Simulation summary

r2SCAN+rVV10 run on rubidium lead thallium bromide RbPbTlBr6 (space group P312, no. 149), +0.75% (11-20) biaxial strain finished: strain energy = 0.119 meV/atom, average in-plane normal stress (+ tensile, − compressive) = 0.065 GPa
r2SCAN+D3(BJ) run on ZrTeS4 (space group P2/m, no. 10) finished: lowest zone-center optical phonon frequency (negative if imaginary) = 28.67 cm⁻¹
PET-OMat-S (machine-learned potential) run on scandium gold tin germanide Sc4Au4SnGe3 (space group P-43m, no. 215) finished: mean atomic volume = 21.3 Å3/atom
LDA run on HfZr2S3Te3 (space group Cm, no. 8) (remark: doubtful: it includes the strain energy of another functional's geometry) finished: ΔH_f = -1.25 eV atom⁻¹
r2SCAN+D3(BJ) run on ZnCdAlGa3O8 (space group P-1, no. 2) finished: enthalpy of mixing ΔH_mix from the C2/m end members ZnCdGa4O8 and ZnCdAl4O8 = -5.818 meV/atom
MACE-MPA-0+D3(BJ) (machine-learned potential) run on SrScPO (space group Pmc21, no. 26) finished: mean atomic volume = 22.7 Å3/atom
r2SCAN+rVV10 run on LuTaN2O (space group Pmc21, no. 26) finished: mean atomic volume = 12.3 Å3/atom
MACE-MPA-0 (machine-learned potential) run on Y4SbP2Se (space group P2/m, no. 10) finished: ΔH_f = -1.59 eV atom⁻¹